Computed values

Fm-3m Au(111) on I4mm BaSrTi2O6(100) [perovskite (110)], fit 3 / r2SCAN+rVV10 with HSE06 band edges (remark: this method failed a lab check: a barrier's change between two metals on one substrate) / ΦBn: 0.416 eV / ΦBp: 2.89 eV
Sb (0001)/CeO2 (110) (fluorite type) / r2SCAN+rVV10 with HSE06 band edges / ΦBn: 1.77 eV
PtTe/1L MoSi2N4 junction / r2SCAN+rVV10 with HSE06 band edges (remark: this method failed a lab check: a barrier's change between two contacts, against spectra) / ΦBn: 1.09 eV / ΦBp: 1.29 eV
Tb/AlP (110) stack / r2SCAN with HSE06 band edges (remark: this method failed a lab check: a barrier's change between two contacts on one III–V crystal; this method failed a lab check: a barrier's change between two nitrides or other such compounds on Si or Ge; 4f levels left out) / ΦBn: 0.503 eV / ΦBp: 1.75 eV
Au (111)/ZrO2 (101) (tetragonal zirconia structure) / r2SCAN+rVV10 with HSE06 band edges / ΦBn: 2.36 eV; vs measured: Au on ZrO2: Schottky barrier for electrons 3.5 eV (ALD film on (100) Si, internal photoemission)
Zn (0001)/HfO2 (210) (polar orthorhombic hafnia structure) / r2SCAN+rVV10 with HSE06 band edges / ΦBn: 2.39 eV
R-3m Bi3Se4(0001) on P41212 TeO2(101) / r2SCAN+rVV10 with HSE06 band edges (remark: this method failed a lab check: a barrier's change between two metals on one substrate) / ΦBn: 1.84 eV / ΦBp: 2.28 eV
MoSi2-type TaNi2 (110)/cubic MgSe (100) / r2SCAN+rVV10 with HSE06 band edges (remark: this method failed a lab check: a barrier's change between two metals on one substrate) / ΦBn: 0.275 eV / ΦBp: 2.26 eV
tetragonal Nb3Si2 (100)/antiperovskite K3OI (100) / r2SCAN+rVV10 with HSE06 band edges (remark: this method failed a lab check: a barrier's change between two metals on one substrate) / ΦBn: 0.245 eV / ΦBp: 2.11 eV
Cmcm SrSn(111) on P-43m Cu3VSe4(110) / r2SCAN+rVV10 with HSE06 band edges (remark: this method failed a lab check: a barrier's change between two metals on one substrate) / ΦBn: 0.363 eV / ΦBp: 1.33 eV
I41/amd WB(112) on P4/nbm BaAl2Te4(100) / r2SCAN+rVV10 with HSE06 band edges (remark: this method failed a lab check: a barrier's change between two metals on one substrate) / ΦBn: 0.857 eV / ΦBp: 1.15 eV
β-W (100)/tetragonal BiOF (001) / r2SCAN+rVV10 with HSE06 band edges (remark: this method failed a lab check: a barrier's change between two metals on one substrate) / ΦBn: 0.480 eV / ΦBp: 3.72 eV